Simulation summary

Within DFT-PBE, Sc2AgTiN4 in P-6m2 is found to have a calculated band gap Eg of 0.0 eV.

A 2D sheet of HfSSe (strained -1% along both in-plane axes) was studied in DFT-r2SCAN, where its electron affinity (EA) equals 5.0 eV.

trigonal Ga4Se3S in P3m1 was studied in DFT (LDA) (remark: doubtful: it includes the strain energy of another functional's geometry), where its heat of formation equals -0.6 eV atom⁻¹.

Within DFT-PBEsol, orthorhombic SnPb3S4 in Cmmm is found to have a cell volume per atom of 25 Å³ per atom.

Within DFT (LDA), orthorhombic Sc3AlN4 in Cmmm (uniaxially strained by -1% along [001]) is found to have a largest Sc–ligand distance in the first coordination shell of 2.223 Å and an average strain perpendicular to the loading direction of 0.216 %.

Within PBE+D3(BJ), SnGe3 in R3m is found to have a cell volume per atom of 26 Å³ per atom.

Within DFT-PBE, rhombohedral Sb3Ga4As7 in R3m (remark: doubtful: the cells may differ in a second way, such as a distortion that only some of them made, so their differences needn't come from the stated change) is found to have a calculated band gap Eg of 0.0 eV.

orthorhombic HfSnO4 in Cmmm (uniaxially strained by -2.4% along [001]) was studied in HSE06@PBE, where its calculated band gap Eg equals 4.3 eV.

Within PBE+U, MgLa2MoO6 in R-3 is found to have an electronic density of states near the Fermi level (within about 0.2 eV) of 0.449 states/eV per atom, a spin polarization near EF of 100 % and a largest local spin magnetic moment μ_spin of 1.802 Bohr magnetons.

tetragonal In5SbAs4 in I-4m2 was studied in TPSS (remark: doubtful: it includes the strain energy of another functional's geometry), where its heat of formation equals -0.2 eV atom⁻¹.

Within SevenNet-0 (machine-learned potential), tetragonal CoCuAl2 in P4/mmm (remark: doubtful: it relaxed to a cell whose proportions differ from the given one's by over 8%) is found to have a bulk modulus of 152 GPa.

monoclinic Al6N5As in Cm was studied in WC, where its electronic density of states near the Fermi level (within about 0.4 eV) equals 0.025 states/eV per atom.